Computed values

Formula & Space group & System & Theory & Electron affinity (EA) [eV] \\
\hline
NaSnF2Br & P21/m & (001) surface, 7.7 Å film & LDA & 2.57 \\